DFT results

[r2SCAN] Ca5AgZn2 (space group I4/mcm) (remark: metallic, and in good metals electrons carry most of the heat): bulk over shear modulus = 2.50, longitudinal sound speed = 3.87 km/s, transverse sound speed = 1.97 km/s, mean sound speed = 2.21 km/s, Debye temperature = 213 K, minimum lattice thermal conductivity = 0.46 W/(m K)
[r2SCAN] Ca2ZnMoN4 (space group Pmn21): formation energy = -0.89 eV per atom
[r2SCAN] Sr2PtCu (space group Amm2): nearest neighbours (Pt–Cu) = 2.57 Å, nearest neighbours (Sr–Cu) = 3.10 Å, nearest neighbours (Sr–Pt) = 3.15 Å
[r²SCAN+U] Li3Cr2TiO6 (space group P-1): electrons per atom (filled shells, Cr 3d) = 4.1, band centre from the valence band top (filled shells, Cr 3d) = -3.93 eV, electrons per atom (filled shells, Ti 3d) = 2.2, band centre from the valence band top (filled shells, Ti 3d) = -3.67 eV, electrons per atom (filled shells, O 2p) = 5.1, band centre from the valence band top (filled shells, O 2p) = -5.15 eV
[r2SCAN] Sr2BiAlO6 (space group P21/c): bulk over shear modulus = 2.00, longitudinal sound speed = 6.16 km/s, transverse sound speed = 3.37 km/s, mean sound speed = 3.76 km/s, Debye temperature = 482 K, minimum lattice thermal conductivity = 1.3 W/(m K)
[r2SCAN] CaMg2S3 (space group P-3m1): shear modulus = 48.8 GPa, Young's modulus = 120 GPa, Poisson ratio = 0.23, density = 2.64 g/cm³, hydrostatic bulk modulus = 72.7 GPa, universal anisotropy index = 0.01
[r²SCAN+rVV10] BaSn2Cl6 (space group C2/m): nearest neighbours (Sn–Cl) = 2.53 Å, nearest neighbours (Ba–Cl) = 3.15 Å
[r²SCAN+rVV10] AuOsBr6 (space group C2/m): electron density of states mass = 5.3 m_e, effective density of conduction states at 300 K = 3e+20 per cm³, distance to the next conduction band of its spin = 0.00 eV, hole mass = 2.4 m_e, hole density of states mass = 3.6 m_e, effective density of valence states at 300 K = 1.7e+20 per cm³